* Ni2TaAl (P63/mmc): r²SCAN nearest-neighbour bond length d(Ni–Al) 2.41 angstrom, nearest-neighbour bond length d(Ni–Ta) 2.57 angstrom
* TmCuAl (P-62m): r²SCAN nearest-neighbour bond length d(Cu–Al) 2.56 angstrom, nearest-neighbour bond length d(Tm–Cu) 2.87 angstrom